We ran r2SCAN on LuNiGe [Pnma] and found that its R at λ = 450 nm is 41 %, its R at λ = 550 nm is 47 %, its R at λ = 633 nm is 50 % and its R at λ = 650 nm is 51 %. When In4I4Br [C2/m] is calculated with r2SCAN+rVV10, the R at λ = 450 nm is 27 %, the R at λ = 550 nm is 29 %, the R at λ = 633 nm is 23 % and the R at λ = 650 nm is 22 %. We ran r2SCAN on HfTiPd2Cu2In2 [P-4m2] and found that its R at λ = 450 nm is 38 %, its R at λ = 550 nm is 44 %, its R at λ = 633 nm is 46 % and its R at λ = 650 nm is 47 %. We ran r2SCAN on ScIr2Ga4 [R-3m] and found that its R at λ = 450 nm is 49 %, its R at λ = 550 nm is 43 %, its R at λ = 633 nm is 45 % and its R at λ = 650 nm is 46 %. We ran r2SCAN on SrPd2P4 [Fddd] and found that its R at λ = 450 nm is 37 %, its R at λ = 550 nm is 41 %, its R at λ = 633 nm is 38 % and its R at λ = 650 nm is 38 %. When SrIrSi2 [Cmcm] is calculated with r2SCAN, the R at λ = 450 nm is 41 %, the R at λ = 550 nm is 43 %, the R at λ = 633 nm is 46 % and the R at λ = 650 nm is 48 %. We ran r2SCAN on Y3Mg3Co [Fd-3m] and found that its R at λ = 450 nm is 56 %, its R at λ = 550 nm is 59 %, its R at λ = 633 nm is 63 % and its R at λ = 650 nm is 64 %. We ran r2SCAN on Sc3NiIr2 [Cmmm] and found that its R at λ = 450 nm is 33 %, its R at λ = 550 nm is 42 %, its R at λ = 633 nm is 54 % and its R at λ = 650 nm is 56 %. When CuNiTe4 [C2/m] is calculated with r2SCAN, the R at λ = 450 nm is 62 %, the R at λ = 550 nm is 70 %, the R at λ = 633 nm is 73 % and the R at λ = 650 nm is 73 %. We ran r2SCAN on La2CuAu [Pmn21] and found that its R at λ = 450 nm is 46 %, its R at λ = 550 nm is 56 %, its R at λ = 633 nm is 63 % and its R at λ = 650 nm is 63 %. We ran r2SCAN on ZrFe [Pm-3m] and found that its R at λ = 450 nm is 52 %, its R at λ = 550 nm is 56 %, its R at λ = 633 nm is 55 % and its R at λ = 650 nm is 56 %. When LaSn [Cmmm] is calculated with r2SCAN, the R at λ = 450 nm is 55 %, the R at λ = 550 nm is 56 %, the R at λ = 633 nm is 58 % and the R at λ = 650 nm is 58 %.